Simulation summary

With r²SCAN, we obtain for Mg2PtIn [P63/mmc] a 450 nm reflectance of 48 %, a 550 nm reflectance of 59 %, a 633 nm reflectance of 54 % and a 650 nm reflectance of 54 %.